Computed values

LDA run on sphalerite-type ZnO with Al occupying 4.17% of the cation sublattice and compensating vacancies occupying 2.08% of it, stress-free, one quasi-random Zn45Al2O48 cell (remark: the same calculation in HSE06 missed its lab check) finished: calculated electronic band gap (counting any defect levels) = 0.67 eV
r²SCAN run on indium zinc oxide (amorphous, 1 In per 5 Zn), O atom (bonded to 1 In and 3 Zn; 1.94 Å from the defect) at interstitial H (charge -1; as a hydroxyl; nearest metals Zn at 2.4 Å, Zn at 2.5 Å, Zn at 2.7 Å, Zn at 2.8 Å and In at 2.8 Å) (remark: not checked against measurements; a learned potential made the glass; it may ionize in a larger cell; metals trap two of the electrons, and in HSE06 such forms are almost never as stable as charge +1; includes a lasting rearrangement of the glass; without the cell's charged background, about 0.2 eV higher per unit of positive charge; with the core hole its sign may differ) finished: O 1s binding energy shift in the initial-state approximation, relative to the O mean in the pristine film = 0.42 eV, initial-state O 1s core-level binding energy shift relative to the same atom in the defect-free structure = 0.38 eV
r²SCAN run on amorphous In-Ga-Zn oxide (In:Ga:Zn = 1:3:2), Zn atom (bonded to 3 O; to 4 O without the defect; 2.40 Å from the defect) at an O vacancy with one H 3.6 Å away (charge -1; as H on metal; the missing O was bonded to 1 Ga and 3 Zn; the metals nearest to the vacant site are Zn at 1.2 Å, Ga at 1.6 Å, Zn at 2.4 Å, Ga at 3.0 Å and Ga at 3.5 Å) (remark: not checked against measurements; a learned potential made the glass; metals trap two of the electrons, and in HSE06 such forms are almost never as stable as charge +1; without the cell's charged background, about 0.2 eV higher per unit of positive charge; with the core hole its sign may differ) finished: Zn 1s binding energy shift in the initial-state approximation, relative to the Zn mean in the pristine film = 0.48 eV, initial-state Zn 1s core-level binding energy shift relative to the same atom in the defect-free structure = 0.55 eV
PBEsol on r²SCAN geometries run on niobium disilicide (P6₂22, #180), vacancy-assisted Ir migration, on Si's site, paired with a vacancy of Si, rich limits set by the pure elements or spontaneous vacancies, ignoring other compounds (remark: the same calculation in r2SCAN missed its lab check; diffusion in real samples may be far faster) finished: Q with thermal equilibrium vacancies (Nb-rich limit) = 2.22 eV, Q with thermal equilibrium vacancies (Si-rich limit) = 3.21 eV
ωB97M-V//r²SCAN+rVV10 run on SiMe3(NMe2) adsorbed on α-cristobalite SiO2(101) with 4.9 OCH3 per nm², coverage 0.61 per nm², intact (remark: not checked against measurements; at best metastable, as a reacted form is lower in r2SCAN+rVV10) finished: E_ads (negative for stable adsorption) = -0.55 eV
DD-PBE0 on HSE06 geometries run on HfZrO4 (Pc), Ta on Hf's site next to Y on Zr's site, polar orthorhombic phase, Hf and Zr in alternate (001) planes, charge -1, spin 1/2, about C1 symmetry finished: total spin population on the Hf atoms = 0.01 electrons, total spin population on the O atoms = 0.23 electrons, total spin population on the Ta atoms = 0.68 electrons, total spin population on the Y atoms = 0.00 electrons, total spin population on the Zr atoms = 0.08 electrons
r²SCAN run on Ga₂O₃ in the amorphous phase, Ga atom (bonded to 5 O at 1.84 to 1.98 Å), defect-free, quenched sample 7 (remark: such values missed their lab check; a learned potential made the glass) finished: ⁷¹Ga C_Q = -16.8 MHz, electric field gradient asymmetry parameter = 0.36
r²SCAN+rVV10 run on polar orthorhombic (Pca21) ZrO₂ with Tb on 6.25% of the cation sites and compensating vacancies on 1.56% of the O sites, stress-free, one quasi-random Zr30Tb2O63 cell, uniform polarization reversal through the tetragonal structure finished: average anion displacement relative to the cations = 0.524 Å, effective anion charge averaged over the switching path = -1.99 e
B3LYP-D4/C-PCM with 12 explicit outer waters run on [Fe(C₄H₁₄N₃)(OH)(H₂O)₃]3+ cation in aqueous media, octahedral, sextet, ligand bound by 2 amine N, protonated at amine N; ligand, in any protonation state: diethylenetriamine finished: average bond distance between Fe and the amine N of the ligand = 2.203 Å, mean bond length ⟨Fe–OH⟩ = 1.898 Å, ⟨r(Fe–OH2)⟩ = 2.079 Å, nHB donated to outer-shell waters = 8, number of hydrogen bonds donated to the solute by outer-shell water molecules = 2
PBEsol on HSE06 geometries run on baddeleyite-type hafnia, Pb-on-Hf substitution (Pb_Hf), charge +1, spin 1/2, about C1 symmetry, nucleus: Hf with 7 O at 2.04 to 2.21 Å, 2.14 Å from the atom with the most spin (remark: the isotropic part lacks core polarization) finished: isotropic component of the ¹⁷⁷Hf hyperfine tensor = -11.3 MHz, axial part (A∥ − A_iso)/2 of the ¹⁷⁷Hf hyperfine tensor = -0.34 MHz
r²SCAN run on wz-GaN:Ca,Nb with 25% Ca and 12.5% Nb as percentages of all cation sites, stress-free, one quasi-random Ga30Ca12Nb6N48 cell (remark: not checked against measurements) finished: lattice constant a = 3.363 Å, c-axis length = 5.426 Å
r²SCAN run on Ti₂AlC (P6₃/mmc, #194), MAX-phase structure, in tension along [2-1-10], other stresses relaxed finished: lateral strain ε_lat normal to the plane containing the load axis and [0001] at 15% longitudinal tensile strain = -2.6 %, lateral strain ε_lat normal to the plane containing the load axis and [0001] at 17.5% longitudinal tensile strain = -3.2 %, lateral strain ε_lat normal to the plane containing the load axis and [0001] at 20% longitudinal tensile strain = -4.1 %, lateral strain ε_lat normal to the plane containing the load axis and [0001] at 21.2% longitudinal tensile strain = -5.0 %, lateral strain ε_lat normal to the plane containing the load axis and [0001] at 22.5% longitudinal tensile strain = -7.8 %
r²SCAN+rVV10 run on dimerized Ge(100)-(2×1) slab with one Ge–OH and one Ge–H bond per dimer (all Ge–OH on the same side of the row), band of the torsion of OH bonded to Ge (2 modes per cell), 1.3 nm² cell (remark: not checked against measurements) finished: out-of-plane IR intensity per cell = 14 km/mol
DLPNO-CCSD(T)/CBS//B3LYP-D4 plus ωB97M-V/SMD solvation run on HF₂⁻ attack on the Si-Si bond of Si(NH₂)₃-SiH₃ in water (cluster model of silicon-rich silicon nitride), 3 further explicit waters, etchant at 1 mol/L, an alternative to the lowest path found, associative path (remark: this method missed its lab check) finished: maximum Gibbs energy rise from the reactants or any minimum to a later transition state at 25 °C = 85.1 kJ mol⁻¹
binary-encounter-Bethe (BEB) theory on G0W0 levels//ωB97X-D3(BJ) run on gaseous ZnMe2(NCMe), name: (acetonitrile)dimethylzinc (remark: this method missed its lab check) finished: maximum total ionisation cross section by electron impact = 16.5 Å²
r²SCAN run on indium zinc oxide (amorphous, 5 In per 1 Zn), O atom (bonded to 3 In and 1 Zn; 3.97 Å from the defect) at an O vacancy holding one H (charge +1; as H on metal; the missing O was bonded to 4 In; nearest metals In at 2.1 Å, In at 2.2 Å, In at 2.2 Å, In at 2.4 Å and In at 3.8 Å) (remark: such values missed their lab check; a learned potential made the glass; includes a lasting rearrangement of the glass) finished: ¹⁷O quadrupole coupling C_Q (eQV_zz/h) = 3.01 MHz, electric field gradient asymmetry parameter = 0.11
r²SCAN on r²SCAN+rVV10 geometries run on free-standing (111) slab of polar orthorhombic (Pca21) HfO₂ with 6 cation layers, polar axis c, with 1 × (OH⁻ added on the positive face and H⁺ added on the negative face), doped with 2 Al for Hf and 1 O vacancy per 45 Å² cell, dopants in the outermost cation layer at the polarization's positive face (remark: not checked against measurements; includes a lasting rearrangement of the host) finished: E_sol (α-Al2O3 and m-HfO₂ references) = 0.433 eV per Al
HSE06 run on B-Nb2O5 (C2/c), Sr on Nb's site finished: r_min(Sr–O), charge state q = +3 = 2.32 Å, off-centre displacement of the Sr atom at charge +3 = 0.38 Å, r_min(Sr–O), charge state q = +1 = 2.33 Å, off-centre displacement of the Sr atom at charge +1 = 0.47 Å, r_min(Sr–O), charge state q = 0 = 2.33 Å, off-centre displacement of the Sr atom at charge 0 = 0.39 Å
r²SCAN run on interstitial Li in amorphous GeSe, charge +1, mean over cells' lowest sites (remark: a learned potential made the glass) finished: QTAIM charge of Li = 0.90 e, total magnetic moment = 0.0 μ_B
PBEsol run on (111) MgO/ZnO superlattice in the rock-salt structure, 1 and 1 cation planes in turn, stress-free, space group R-3m (remark: not checked against measurements) finished: min. optical phonon freq. at Γ (16 atoms/cell, no NAC) = 132 1/cm, Gamma-point frequency of the top optical branch (16-atom cell, nonanalytic term omitted) = 537 1/cm
rev-vdW-DF2//r²SCAN+rVV10 run on Al₂O₃(0001) (α phase) with a fluorinated surface of 5.1 terminal and 5.1 bridging F per square nanometre, etch step *AlF2 + *O + HF(g) + HF(g) → *AlF2-F + *O-H + HF(g) (HF splitting its H-F bond over AlF2 and O, with a second HF as the proton's relay), 1.37 nm² cell (remark: not checked against measurements; a better way to the gas may need less; other bonds change too; the product isn't quite the equation's) finished: desorption energy of the gas-phase product = 0.56 eV
LDA on PBEsol geometries run on molybdenum (Im-3m, #229), random substitution of molybdenum by silver, 3.0 per 100 lattice sites finished: DOS at EF = 0.59 states/(eV atom)
PBEsol ΔSCF on r²SCAN+rVV10 geometries run on bare Ir(111), Si atom (in a molecule with no bond to the surface; bonded to 3 Cl and Si; one of 2 alike) of intact adsorbed Si2Cl6, coverage 0.98 per nm² (remark: not checked against measurements; at best metastable, as a reacted form is lower; a charge-transfer final state, so the main line may lie higher) finished: work-function-corrected Si 2p3/2 BE shift (adsorbate-free surface Φ added) relative to Si bonded to 3 Cl and Si in gas-phase Si₂Cl₆ = -1.00 eV
harmonic transition-state theory on optB88-vdW//rev-vdW-DF2 run on splitting of chemisorbed Ni(CH₂CHCH₂) into adsorbed Ni(CH₂CHCH) and a hydrogen adatom on Al-terminated NiAl(100) (remark: the same calculation in rev-vdW-DF2 missed its lab check on barriers) finished: log10 kf(200 °C) in s⁻¹ = 5.7, log10 kf(300 °C) in s⁻¹ = 7.0, log10 kf(400 °C) in s⁻¹ = 7.9, lg(k_rev/s⁻¹) at 300 °C, site-normalised, unit coverages = 4.9